Computed values

AlB3N4 [Pm], shear strain of +5.4% between the [100] and [010] directions by DFT-PBEsol → avg. NN distance rNN 1.536 angstrom, shortest Al–neighbor distance in the first coordination shell 1.820 angstrom, maximum first-shell bond length around aluminum 1.946 angstrom
Ag3Bi2SbSe6 [P-3m1], shear strain of +1.2% between the [1-100] and [0001] directions by DFT-r2SCAN → avg. NN distance rNN 2.861 angstrom, shortest Sb–neighbor distance in the first coordination shell 2.903 angstrom, maximum first-shell bond length around antimony 2.909 angstrom
TaMoS4 [P-6m2], +1.5% shear strain between [1-100] and [11-20] by PBE+D3(BJ) → avg. NN distance rNN 2.427 angstrom, shortest Mo–neighbor distance in the first coordination shell 2.409 angstrom, maximum first-shell bond length around molybdenum 2.421 angstrom
A15 Mo3Ge, with the lattice vectors of Mo3Si by DFT-r2SCAN → avg. NN distance rNN 2.518 angstrom, mean distance d_avg of the 12 nearest atoms from the Ge site 2.734 angstrom
Pb2TiNbO6 [P4/mmm], shear strain of +4.5% between the [100] and [001] directions by DFT-PBEsol → avg. NN distance rNN 2.123 angstrom, shortest Nb–neighbor distance in the first coordination shell 1.991 angstrom, maximum first-shell bond length around niobium 2.004 angstrom
FeTaSe4, atomically thin sheet, +3.6% uniaxial strain along the shortest lattice vector, other dimensions fixed by DFT-PBE → avg. NN distance rNN 2.463 angstrom, vertical distance between the top and bottom atoms 3.312 angstrom, shortest Fe–neighbor distance in the first coordination shell 2.428 angstrom, maximum first-shell bond length around iron 2.468 angstrom
GeGa2Te4, atomically thin sheet by DFT-PBEsol → avg. NN distance rNN 2.775 angstrom, vertical distance between the top and bottom atoms 10.03 angstrom, a 4.017 angstrom, mean distance d_avg of the 6 nearest atoms from the Ga site 2.857 angstrom
AgInPI [R3m], with the lattice vectors of NaInPI by DFT-PBEsol → avg. NN distance rNN 2.812 angstrom
AuSn8Sb [C222], ε_biax = +1.5% in the (001) plane, all other strains zero by DFT-PBE → avg. NN distance rNN 2.970 angstrom, shortest Au–neighbor distance in the first coordination shell 2.939 angstrom, maximum first-shell bond length around gold 2.955 angstrom
PbPS3, atomically thin sheet by DFT-PBEsol → avg. NN distance rNN 2.224 angstrom, vertical distance between the top and bottom atoms 3.353 angstrom, a 6.569 angstrom, average first-shell bond length around the S site 2.035 angstrom
BaZnCO3F2 [P63/m], +3% biaxial strain in the (10-10) plane, other dimensions held by DFT-PBEsol → avg. NN distance rNN 1.756 angstrom, shortest Zn–neighbor distance in the first coordination shell 2.021 angstrom, maximum first-shell bond length around zinc 2.033 angstrom
Y2SnSiO7 [Cm], with the lattice vectors of Y2GeSiO7 by DFT-r2SCAN → avg. NN distance rNN 1.830 angstrom, mean distance d_avg of the 4 nearest atoms from the Sn site 1.934 angstrom
TiMoS2Te2 [P-6m2], ε_biax = +1.5% in the (0001) plane, all other strains zero by PBE+D3(BJ) → avg. NN distance rNN 2.591 angstrom, shortest S–neighbor distance in the first coordination shell 2.470 angstrom, maximum first-shell bond length around sulfur 2.470 angstrom
marcasite RuP2, ε_biax = +3% in the (100) plane, all other strains zero by DFT-PBEsol → avg. NN distance rNN 2.316 angstrom, shortest Ru–neighbor distance in the first coordination shell 2.394 angstrom, maximum first-shell bond length around ruthenium 2.395 angstrom
ZnGeI4, atomically thin sheet by DFT-PBEsol → avg. NN distance rNN 2.861 angstrom, vertical distance between the top and bottom atoms 3.402 angstrom, a 4.090 angstrom, cell length b 7.152 angstrom, mean distance d_avg of the 6 nearest atoms from the Zn site 2.841 angstrom
Co3Pd [P-6m2], with the lattice vectors of Co3Cu by DFT-PBE → avg. NN distance rNN 2.431 angstrom, mean distance d_avg of the 12 nearest atoms from the Pd site 2.559 angstrom
BiAs5Se2Te7, atomically thin sheet by DFT-r2SCAN → avg. NN distance rNN 2.685 angstrom, vertical distance between the top and bottom atoms 7.505 angstrom, a 4.047 angstrom, cell length b 21.27 angstrom, mean distance d_avg of the 6 nearest atoms from the As site 2.916 angstrom
TiSi2O6 [C2], with the lattice vectors of SnSi2O6 by DFT-PBEsol → avg. NN distance rNN 1.642 angstrom, mean distance d_avg of the 4 nearest atoms from the Ti site 1.802 angstrom
chalcopyrite CuGaS2 [I-42d], +2.4% biaxial strain in the (100) plane, other dimensions held by DFT-r2SCAN → avg. NN distance rNN 2.328 angstrom, shortest S–neighbor distance in the first coordination shell 2.325 angstrom, maximum first-shell bond length around sulfur 2.338 angstrom
InAl2P3 [P3m1], with the lattice vectors of InAl2As3 by DFT-PBE → avg. NN distance rNN 2.498 angstrom, mean distance d_avg of the 4 nearest atoms from the P site 2.547 angstrom
Ru2Nb3C2N3 [Amm2], with the lattice vectors of Ta2Nb3C2N3 by DFT-PBE → avg. NN distance rNN 2.227 angstrom, mean distance d_avg of the 6 nearest atoms from the Ru site 2.237 angstrom
Sn2CGe [R3m], ε_biax = -1.5% in the (10-10) plane, all other strains zero by DFT-PBE → avg. NN distance rNN 2.329 angstrom, shortest Ge–neighbor distance in the first coordination shell 2.554 angstrom, maximum first-shell bond length around germanium 2.644 angstrom
RuWO5 [Amm2], shear strain of +1.12% between the [010] and [001] directions by DFT-PBEsol → avg. NN distance rNN 1.879 angstrom, shortest Ru–neighbor distance in the first coordination shell 1.869 angstrom, maximum first-shell bond length around ruthenium 2.103 angstrom
GeSiO2S2 [C2], +0.75% shear strain between [010] and [100] by DFT-PBEsol → avg. NN distance rNN 1.856 angstrom, shortest Ge–neighbor distance in the first coordination shell 1.749 angstrom, maximum first-shell bond length around germanium 2.233 angstrom
Sb2O3 [Fdd2], with the lattice vectors of Au2O3 by DFT-r2SCAN → avg. NN distance rNN 1.978 angstrom, mean distance d_avg of the 4 nearest atoms from the Sb site 2.140 angstrom
In2Ga3N2As3 [Imm2], ε = +1% along [100], all other strain components zero by DFT-PBE → avg. NN distance rNN 2.328 angstrom, shortest As–neighbor distance in the first coordination shell 2.445 angstrom, maximum first-shell bond length around arsenic 2.612 angstrom
MgZnTe2 [P3m1], on the lattice of CdZnTe2 by DFT-PBE → avg. NN distance rNN 2.742 angstrom, mean distance d_avg of the 4 nearest atoms from the Mg site 2.813 angstrom
CdZnSn2O6 [R3], +2.25% uniaxial strain along [0001], other dimensions held by DFT-PBEsol → avg. NN distance rNN 2.070 angstrom, shortest Zn–neighbor distance in the first coordination shell 2.060 angstrom, maximum first-shell bond length around zinc 2.335 angstrom
VFeBr6, atomically thin sheet, strained -1.6% along both in-plane axes by DFT-PBEsol (remark: not the ground state) → avg. NN distance rNN 2.485 angstrom, vertical distance between the top and bottom atoms 2.884 angstrom, shortest Br–neighbor distance in the first coordination shell 2.481 angstrom, maximum first-shell bond length around bromine 2.514 angstrom
SnGe2SiO8 [P-1], ε_biax = +2% in the (001) plane, all other strains zero by DFT-PBEsol → avg. NN distance rNN 1.867 angstrom, shortest O–neighbor distance in the first coordination shell 1.808 angstrom, maximum first-shell bond length around oxygen 2.096 angstrom
In2SeS, sheet, +1.2% biaxial strain in its plane by DFT-r2SCAN → avg. NN distance rNN 2.602 angstrom, vertical distance between the top and bottom atoms 5.181 angstrom, shortest S–neighbor distance in the first coordination shell 2.560 angstrom, maximum first-shell bond length around sulfur 2.560 angstrom
Pb3HfNb2O9 [Cmmm], ε_biax = +1% in the (001) plane, all other strains zero by DFT-r2SCAN → avg. NN distance rNN 2.208 angstrom, shortest Nb–neighbor distance in the first coordination shell 2.023 angstrom, maximum first-shell bond length around niobium 2.070 angstrom